DFT results

Formula; Space group; Theory; DOS within ~0.2 eV of EF [states/eV per atom]; Spin polarization around the Fermi energy [%]; Maximum spin magnetic moment on a single atom [Bohr magnetons]
Ni₅Cr; P4/mmm; HSE06; 0.452; -26.23; 2.597